First-principles data

formula; space group; system; method; remark; result
tetragonal Hf₂MoSi₂; P4/mbm; -; TM; -; electronic DOS in a window of about ±0.2 eV centered on the Fermi energy 0.308 states/eV per atom
orthorhombic Co₂Pt₂Cu(010) slab; Imm2; 7.2 Å film; HSE06; -; "electronic DOS in a window of about ±0.2 eV centered on the Fermi energy 0.357 states/eV per atom; near-EF spin polarization -24.01 %; maximum local spin moment 2.331 μB"
tetragonal iron thioindate(101) slab; I4̄2m; 14.8 Å film; LDA; -; "electronic DOS in a window of about ±0.2 eV centered on the Fermi energy 0.419 states/eV per atom; near-EF spin polarization -99.76 %; maximum local spin moment 3.008 μB"
FeIr4Zn; -; (110) film, about 8 Å thick, with Co for the outermost Fe; BEEF-vdW; -; "electronic DOS in a window of about ±0.2 eV centered on the Fermi energy 1.230 states/eV per atom; near-EF spin polarization -3.20 %; maximum local spin moment 2.392 μB"
Ir2CoZn; I-4m2; -; r2SCAN; -; "electronic DOS in a window of about ±0.2 eV centered on the Fermi energy 0.806 states/eV per atom; Fermi velocity averaged over the Fermi surface 3.233 10⁵ m/s"
monoclinic CaAg₂ZnF₈(010) slab; C2/m; 3.4 Å film; r2SCAN; -; electronic DOS in a window of about ±0.2 eV centered on the Fermi energy 0.667 states/eV per atom
CaMg4Au2; P42/mnm; (001) surface, 8.9 Å film; v2-sregTM; -; electronic DOS in a window of about ±0.2 eV centered on the Fermi energy 0.335 states/eV per atom
tetragonal Pd₄In₃Al(110) slab; P4/mmm; 11.1 Å film; r2SCAN; -; electronic DOS in a window of about ±0.2 eV centered on the Fermi energy 0.363 states/eV per atom
rhombohedral Co₂Ni₃; R3̄m; -; r2SCAN; -; "electronic DOS in a window of about ±0.2 eV centered on the Fermi energy 0.977 states/eV per atom; near-EF spin polarization -72.08 %; maximum local spin moment 1.941 μB"
orthorhombic MoRh₂(100) slab; Pnma; 7.1 Å film; HSE06; -; electronic DOS in a window of about ±0.2 eV centered on the Fermi energy 0.721 states/eV per atom
Heusler NbNi₂Ga; Fm3̄m; -; r2SCAN; -; "electronic DOS in a window of about ±0.2 eV centered on the Fermi energy 0.567 states/eV per atom; Fermi velocity averaged over the Fermi surface 3.550 10⁵ m/s"
rhombohedral FeCo₅Pd(112̄0) slab; R3m; 5.1 Å film; PBEsol; -; "electronic DOS in a window of about ±0.2 eV centered on the Fermi energy 1.105 states/eV per atom; near-EF spin polarization -69.87 %; maximum local spin moment 2.904 μB"
trigonal WCuAl(0001) slab; P3₁12; 8.5 Å film; LDA; -; electronic DOS in a window of about ±0.2 eV centered on the Fermi energy 0.705 states/eV per atom
Co4Ni5; I4/mmm; -; r2SCAN+SOC; -; "electronic DOS in a window of about ±0.2 eV centered on the Fermi energy 0.905 states/eV per atom; maximum local spin moment 1.927 μB; largest magnitude of the atomic orbital moment μL 0.074 μB"
AuCu3; Pmmm; (110) surface, 6.4 Å film; PBEsol; doubtful; electronic DOS in a window of about ±0.2 eV centered on the Fermi energy 0.340 states/eV per atom
monoclinic Ag₄Cu₃; C2/m; -; r2SCAN+D4; -; electronic DOS in a window of about ±0.2 eV centered on the Fermi energy 0.267 states/eV per atom
tetragonal Pt₄Pd₄Bi; I4/mmm; -; HISS; -; electronic DOS in a window of about ±0.2 eV centered on the Fermi energy 0.599 states/eV per atom
vanadium diboride; -; film with its surfaces parallel to the (101̄1) planes, about 8 Å thick, with Ta for the outermost V; mBEEF; -; electronic DOS in a window of about ±0.2 eV centered on the Fermi energy 0.274 states/eV per atom
trigonal PdNi₃GeSi(112̄0) slab; P3m1; 7.9 Å film; AM05; -; electronic DOS in a window of about ±0.2 eV centered on the Fermi energy 0.628 states/eV per atom
tetragonal TiVSn(001) slab; I4/mmm; 21.4 Å film; SCAN+rVV10; -; electronic DOS in a window of about ±0.2 eV centered on the Fermi energy 0.629 states/eV per atom
orthorhombic SrAg₂InGa(010) slab; Imm2; 6.7 Å film; vdW-DF-C09; -; electronic DOS in a window of about ±0.2 eV centered on the Fermi energy 0.489 states/eV per atom
tetragonal NbAu₄Ag(110) slab; P4/mmm; 8.1 Å film; MS-PBEl; -; electronic DOS in a window of about ±0.2 eV centered on the Fermi energy 0.606 states/eV per atom
WC-type tantalum mononitride(112̄0) slab; -; 7.3 Å film; r2SCAN+rVV10; -; electronic DOS in a window of about ±0.2 eV centered on the Fermi energy 0.503 states/eV per atom
tetragonal Pd₇CuAs₂(100) slab; I4/mmm; 7.9 Å film; HSE06; -; electronic DOS in a window of about ±0.2 eV centered on the Fermi energy 0.382 states/eV per atom
tetragonal Mg₃PtAu₂(101) slab; P4/mmm; 12.1 Å film; LDA; doubtful; electronic DOS in a window of about ±0.2 eV centered on the Fermi energy 0.323 states/eV per atom
Pd4AuSn; C2/m; -; r2SCAN; -; electronic DOS in a window of about ±0.2 eV centered on the Fermi energy 0.378 states/eV per atom
HfAgZn; P4/nmm; -; HSE06; -; electronic DOS in a window of about ±0.2 eV centered on the Fermi energy 0.383 states/eV per atom
Pd3Ge; Pnma; (010) surface, 3.9 Å film; HSE06; -; electronic DOS in a window of about ±0.2 eV centered on the Fermi energy 0.354 states/eV per atom
rhombohedral BaHfP₂(112̄0) slab; R3̄m; 5.8 Å film; PBEsol; -; electronic DOS in a window of about ±0.2 eV centered on the Fermi energy 0.542 states/eV per atom
PtGe2; Fm-3m; (311) surface, 9.0 Å film; optB88-vdW; -; electronic DOS in a window of about ±0.2 eV centered on the Fermi energy 0.439 states/eV per atom
tetragonal CaZn₂Si₂; I4/mmm; -; vdW-DF3-opt2; -; electronic DOS in a window of about ±0.2 eV centered on the Fermi energy 0.200 states/eV per atom
cubic VCrRuGa(110) slab; F4̄3m; 8.4 Å film; SCAN+rVV10; doubtful; "electronic DOS in a window of about ±0.2 eV centered on the Fermi energy 0.574 states/eV per atom; near-EF spin polarization -0.85 %; maximum local spin moment 3.597 μB"